{"compound": "GdHBr2", "space_group": "P63/mmc", "method": "r²SCAN+D3(BJ)", "bulk modulus [GPa]": 28}
{"compound": "LaVO4", "space_group": "I41/a", "system": "initial space group C2/c", "method": "PET-OMAD-S (machine-learned potential)", "shear modulus (Hill average) [GPa]": 29.56, "Young's modulus (Hill average) [GPa]": 82.06, "energy relative to the I41/amd structure [meV/atom]": 46.42, "Poisson's ratio (Hill average)": 0.388, "longitudinal speed of sound in a polycrystal [km/s]": 5.580, "transverse speed of sound in a polycrystal [km/s]": 2.388}
{"compound": "LuZrSbO6", "space_group": "P312", "method": "LDA", "calculated band gap [eV]": 3.04}
{"compound": "InGa2Al2Sb5", "space_group": "I-4m2", "method": "HSE06", "calculated smallest direct gap [eV]": 0.984}
{"compound": "BaSr2InO", "space_group": "P4/mmm", "method": "PBEsol", "density of states within about 0.2 eV of the Fermi level [states/eV per atom]": 0.787, "shear modulus (Hill average) [GPa]": 23.38, "Young's modulus (Hill average) [GPa]": 58.71, "elastic constant C11 [GPa]": 62.78, "elastic constant C12 [GPa]": 40.35, "elastic constant C13 [GPa]": 20.23}
{"compound": "Zr4P2Se3S", "space_group": "Pm", "system": "uniaxially strained by -2.25% along [100], zero transverse strain", "method": "rVV10", "energy relative to the unstrained cell [meV/atom]": 5.224, "uniaxial stress, positive in tension [GPa]": -3.388}
{"compound": "KSeO2H", "space_group": "P21/m", "method": "HSE06", "lowest optical phonon at the zone centre (negative if imaginary) [cm⁻¹]": 45.63}
{"compound": "Zn2GaPN4", "space_group": "I-4", "method": "PET-OMAD-S (machine-learned potential)", "elastic constant C44 [GPa]": 133.6, "Poisson's ratio (Hill average)": 0.287, "longitudinal speed of sound in a polycrystal [km/s]": 7.448, "transverse speed of sound in a polycrystal [km/s]": 4.070, "elastic Debye temperature [K]": 615.4}
{"compound": "InSnSb2", "space_group": "R-3m", "method": "r²SCAN", "remark": "without LO-TO splitting", "highest zone-center phonon [cm⁻¹]": 124}
{"compound": "Ni4InSn7", "space_group": "Amm2", "method": "r²SCAN", "volume [Å³ per atom]": 18.6}
{"compound": "SrCaY2Au4Zn4", "space_group": "C2/m", "method": "MACE-MPA-0 (machine-learned potential)", "volume [Å³ per atom]": 22.9}
{"compound": "Pd2Cu3In3", "space_group": "P-62m", "method": "HSE06", "volume [Å³ per atom]": 16.8}